With r2SCAN with spin-orbit coupling, we obtain for Bi2GeSe4 in R-3m an E_inv (r2SCAN, negative for inverted bands) of 0.16 eV.
With r2SCAN with spin-orbit coupling, we obtain for Na2ZnSn in P63/mmc an E_inv (r2SCAN, negative for inverted bands) of 0.30 eV.
Calculations on Bi2OS2 in P4/nmm with r2SCAN with spin-orbit coupling yield an E_inv (r2SCAN, negative for inverted bands) of 2.36 eV.